When C6H16Cl4N2Pb (P21/c) is calculated with r2SCAN+rVV10, the shear modulus μ is 5.5 GPa, the modulus of elasticity is 14.9 GPa, the lateral contraction ratio ν is 0.35, the ρ is 2.28 g/cm³, the modulus of hydrostatic compression is 16.6 GPa and the A^U is 0.92.